Computed values

## atomic Cl adsorbed on Si-terminated Mo3Si(110) precovered with 3.7 N(CH3)2 per nm², 1.35 nm² cell
rev-vdW-DF2 results
remark: the layer rearranges into a higher form than its reference, and a lower one may exist; the search may have missed a lower arrangement of the layer
d(Cl_ads–Mo_surf), shortest: 2.47 Å